DFT results

DFT (r2SCAN) predicts that the 197Au Mössbauer parameters of AuInSrZn2 [Imm2] has a quadrupole splitting (Au) of 1.26 mm/s, a field gradient Vzz (Au) of 10.3 ×10²¹ V/m² and a field gradient's asymmetry (Au) of 0.99.

DFT (r2SCAN) predicts that the 193Ir Mössbauer parameters of GeIr2Ti [I4/mmm] has a quadrupole splitting (Ir) of 0.63 mm/s, a field gradient Vzz (Ir) of 4.10 ×10²¹ V/m² and a field gradient's asymmetry (Ir) of 0.00.

DFT (r2SCAN) gives the 193Ir Mössbauer parameters of AlIrSc [Pnma] a quadrupole splitting (Ir) of 1.55 mm/s, a field gradient Vzz (Ir) of 9.53 ×10²¹ V/m² and a field gradient's asymmetry (Ir) of 0.60.

DFT (r2SCAN) gives the 197Au Mössbauer parameters of Al4AuCa2Pd [Amm2] a quadrupole splitting (Au) of -1.39 mm/s, a field gradient Vzz (Au) of -12.5 ×10²¹ V/m² and a field gradient's asymmetry (Au) of 0.52.

DFT (r2SCAN) predicts that the 193Ir Mössbauer spectrum of BaCa2LaIr [P4/mmm] has a quadrupole splitting (Ir) of 4.08 mm/s, a field gradient Vzz (Ir) of 26.4 ×10²¹ V/m² and a field gradient's asymmetry (Ir) of 0.00.

DFT (r2SCAN) predicts that the 197Au Mössbauer spectrum of CuAg4Au4 [I4/mmm] has a quadrupole splitting (Au) of 0.18 mm/s, a field gradient Vzz (Au) of 1.67 ×10²¹ V/m² and a field gradient's asymmetry (Au) of 0.51.

DFT (r2SCAN) predicts that the 197Au Mössbauer parameters of Au2Sc3Sn3 [P-62m] has a quadrupole splitting (Au) of 0.85 mm/s, a field gradient Vzz (Au) of 8.02 ×10²¹ V/m² and a field gradient's asymmetry (Au) of 0.00.

DFT (r2SCAN) predicts that the 193Ir Mössbauer spectrum of Ni3Ir [Pmm2] has a quadrupole splitting (Ir) of -0.71 mm/s, a field gradient Vzz (Ir) of -4.62 ×10²¹ V/m² and a field gradient's asymmetry (Ir) of 0.05.

DFT (r2SCAN) predicts that the 197Au Mössbauer spectrum of V2Pt9Au [P4/mmm] has a quadrupole splitting (Au) of 0.66 mm/s, a field gradient Vzz (Au) of 6.19 ×10²¹ V/m² and a field gradient's asymmetry (Au) of 0.00.

DFT (r2SCAN) gives the 193Ir Mössbauer parameters of AlGa2Hf3Ir2Ni [Amm2] a quadrupole splitting (Ir) of 6.65 mm/s, a field gradient Vzz (Ir) of 42.8 ×10²¹ V/m² and a field gradient's asymmetry (Ir) of 0.20.

DFT (r2SCAN) predicts that the 197Au Mössbauer parameters of AuMg4Rh [C2/m] has a quadrupole splitting (Au) of 0.98 mm/s, a field gradient Vzz (Au) of 8.68 ×10²¹ V/m² and a field gradient's asymmetry (Au) of 0.63.

DFT (r2SCAN) gives the 197Au Mössbauer spectrum of SrAu4Sn6 [I-42m] a quadrupole splitting (Au) of -0.95 mm/s, a field gradient Vzz (Au) of -8.94 ×10²¹ V/m² and a field gradient's asymmetry (Au) of 0.14.

DFT (r2SCAN) gives the 197Au Mössbauer parameters of Au2IrMg5 [Pbam] a quadrupole splitting (Au) of 2.15 mm/s, a field gradient Vzz (Au) of 20.3 ×10²¹ V/m² and a field gradient's asymmetry (Au) of 0.11.

DFT (r2SCAN) predicts that the 197Au Mössbauer parameters of AuIn3Sc4 [P4/mmm] has a quadrupole splitting (Au) of 0.80 mm/s, a field gradient Vzz (Au) of 7.56 ×10²¹ V/m² and a field gradient's asymmetry (Au) of 0.00.

DFT (r2SCAN) predicts that the 197Au Mössbauer parameters of AuC2PTa4 [P-6m2] has a quadrupole splitting (Au) of -4.24 mm/s, a field gradient Vzz (Au) of -39.9 ×10²¹ V/m² and a field gradient's asymmetry (Au) of 0.00.

DFT (r2SCAN) gives the 193Ir Mössbauer parameters of Ga3Ir2Pd [P4/mmm] a quadrupole splitting (Ir) of 2.00 mm/s, a field gradient Vzz (Ir) of 12.9 ×10²¹ V/m² and a field gradient's asymmetry (Ir) of 0.00.